{"formula": "tetragonal intermetallic WRu₅Al₄", "sg": "P4/mmm, No. 123", "xc": "PBEsol+DMFT", "maximum long-time d-shell magnetic moment in the paramagnetic phase [μB]": 0.135, "largest instantaneous d-electron local moment [μB]": 1.484, "quasiparticle mass renormalisation": 1.146}
{"formula": "TiWTaC3", "sg": "P3m1", "xc": "PBEsol+DMFT", "maximum long-time d-shell magnetic moment in the paramagnetic phase [μB]": 0.065, "largest instantaneous d-electron local moment [μB]": 1.509, "quasiparticle mass renormalisation": 1.024}